DFT results

| compound | case | method | remark | core-level Hf 4f7/2 binding energy (from the vacuum level, calibrated to one measured line) [eV] |
|---|---|---|---|---|
| chlorinated monoclinic HfO2(-111), with 2.3 terminal Cl and 6.9 bridging Cl per nm² | surface Hf atom (bonded to 4 O and 3 Cl; 2.1 Å below the surface's top heavy atom; one of 3 alike) | r²SCAN ΔSCF on r²SCAN+rVV10 geometries | its lab check passed, but had no case like this; its calibration, in a metal, may not carry over; less sure for a transition metal in a compound | 23.29 |